| Formula | System | Method | Remark | log10 of the Cu(111)/ZrO2 uptake rate ratio at 150 °C |
|---|---|---|---|---|
| bare Cu(111) versus hydroxylated monoclinic ZrO2(-111), with 4.5 bridging OH per nm² | initial uptake of tetrakis(dimethylamido)zirconium after the inhibitor (dimethylamino)trimethylsilane (100 Pa; a full layer wherever it stays), precursor at 10 Pa | transition-state theory on optB88-vdW//r2SCAN+rVV10 (no better than guessing on published processes) | r2SCAN+rVV10 missed its lab check on sticking probabilities; first steps on ideal surfaces, not a film's selectivity; this approach missed its lab check on selectivity | 45.3 |